Calculated properties

Calculations on interstitial Ti in HfSiO4 (I41/amd) (in the lowest form on its migration path) with HSE (remark: not checked against measurements) yield a relaxation volume of the defect with charge +2, electron chemical potential at the VBM of 11.6 Å^3 and a relaxation volume ΔV_rel of the +2 charge state, Fermi energy at the conduction band edge of 19.5 Å^3.